Simulation summary

When an In atom (bonded to 5 O; 3.73 Å from the defect) at an O vacancy (charge +2; the missing O was bonded to 4 In; nearest metals In at 2.0 Å, In at 2.3 Å, In at 2.5 Å, In at 2.6 Å and In at 3.1 Å) in amorphous In-Ga-Zn-O (In:Ga:Zn = 4:1:1) is calculated with LAK on r2SCAN geometries (remark: such values missed their lab check, which had only other elements; a learned potential made the glass; includes a lasting rearrangement of the glass), the QCC C_Q for In-115 is -78 MHz.
We ran DFT-r2SCAN on an O atom (bonded to 4 In at 2.09 to 2.26 Å) in In2O3 in the amorphous state (defect-free, melt-quenched sample 7) (remark: such values missed their lab check; a learned potential made the glass) and found that its nuclear quadrupole coupling constant C_Q of ¹⁷O is 2.46 MHz and its asymmetry parameter η of the electric field gradient tensor is 0.43.
When F substituting for O next to N substituting for O in cubic yttria (charge +1, spin 1/2, about C1 symmetry, nucleus: O with 4 Y at 2.25 to 2.36 Å, 2.99 Å from the atom with the most spin) is calculated with DFT-HSE06, the ¹⁷O A-tensor eigenvalue of smallest magnitude is -0.21 MHz, the ¹⁷O principal hyperfine coupling constant (middle by magnitude) is -0.27 MHz, the oxygen-17 hyperfine interaction tensor eigenvalue farthest from zero is -7.74 MHz and the core spin-polarisation contribution to A_iso(¹⁷O) is 1.84 MHz.
We ran transition-state theory on HSE06-D3(BJ)//r2SCAN+rVV10 with a ωB97M-V cluster correction on the reaction O-H* + SnMe(NMe2)3 → O-SnMe(NMe2)2* + HNMe2 (first ligand exchange) on hydroxylated α-cristobalite SiO2(101) (single silanols, 4.9 OH/nm²) (simulation box cross-sectional area: 1.63 nm2) (remark: r2SCAN+rVV10 missed its lab check on barriers; a barrierless path may exist) and found that its base-10 log of the elementary-step rate constant, in s⁻¹, from the adsorbed initial state at 100 °C is 9.9, its base-10 log of the elementary-step rate constant, in s⁻¹, from the adsorbed initial state at 200 °C is 10.3, its base-10 log of the elementary-step rate constant, in s⁻¹, from the adsorbed initial state at 300 °C is 10.6 and its base-10 log of the elementary-step rate constant, in s⁻¹, from the adsorbed initial state at 400 °C is 10.8.
We ran rev-vdW-DF2//r2SCAN+rVV10 on Br-covered Ru(10-10) at a coverage of 6.5 Br atoms/nm², starting from the clean surface (periodic surface cell, 0.92 nm² in area) (remark: r2SCAN+rVV10 missed its lab check on level shifts; r2SCAN+rVV10's magnetism here may be an artefact) and found that its WF is 4.78 eV and its work function change upon surface modification is -0.24 eV.
We ran r2SCAN+rVV10 on the etch step (*Ge)(*GeH)2GeCl + HF(g) → (*Ge)(*GeH)GeClF + *GeH2 (HF breaking the Ge-Ge chain bond) on (110) surface of germanium with every outermost atom terminated by a single hydrogen atom (simulation box with 1.36 nm² in-plane area) (remark: its k-points omit Γ, so the gap may be too wide) and found that its highest occupied orbital energy of the initial slab on the absolute vacuum scale is -5.20 eV and its E_LUMO (slab, before reaction, vs. vacuum) is -3.08 eV.
When (CH3)2NNH2 adsorbed on Pt(111) is calculated with r2SCAN+rVV10//rev-vdW-DF2 (remark: the same calculation in rev-vdW-DF2 missed its lab check on binding energies), the harmonic ΔG_ads at 200 °C, 10 Pa is -0.67 eV, the harmonic ΔG_ads at 300 °C, 10 Pa is -0.41 eV and the harmonic ΔG_ads at 400 °C, 10 Pa is -0.15 eV.
When vacancy-mediated Y diffusion in nickel disilicide (NiSi2) (Fm-3m) (substituting for Ni, as a complex with a vacant Ni site) is calculated with DFT-r2SCAN (remark: not checked against measurements; the host rearranges differently round the pair and the lone vacancy; in the lowest pair an atom of Si has filled the Ni vacancy and left its own site empty), the solute–vacancy binding energy (positive = attractive) is 2.93 eV.
When intact adsorbed pyridine on clean InP(110) surface (surface concentration Γ = 0.68 nm⁻²) is calculated with r2SCAN on r2SCAN+rVV10 geometries, the vacuum level (VL) shift due to the adsorbate, referenced to the adsorbate-free surface is -0.92 eV.
When the K interstitial in alpha-arsenic tritelluride (C2/m) is calculated with r2SCAN+rVV10 (remark: this charge state isn't settled), the K–As nearest-neighbour bond length for charge +1 is 2.92 angstrom.
We ran PBEsol ΔSCF on r2SCAN+rVV10 geometries on a Cl atom (bonded to 3 Ta of the surface; one of 2 alike) of reacted Cl2 (split into 2 × Cl (on Ta)) on clean Ta(110) (surface concentration Γ = 0.81 nm⁻²) (remark: other products may be lower) and found that its Cl 2p3/2 core-level binding energy (CLBE, Fermi-level reference, aligned to one measured peak) is 199.75 eV.
We ran r2SCAN+rVV10 on an individual Os atom on an uncovered MgO(100) substrate (remark: functionals disagree on its spin) and found that its d_min(adatom–O) at the saddle point of the lowest-energy hopping path is 2.44 angstrom, its saddle-point height over the outermost atom of the clean surface, lowest-energy hopping path is 2.02 angstrom, its q_Bader at the saddle point of the easiest hop is -0.22 e and its abs(ms) of the adatom from Hirshfeld partitioning, saddle point of the lowest-barrier hop is 3.65 μ_B.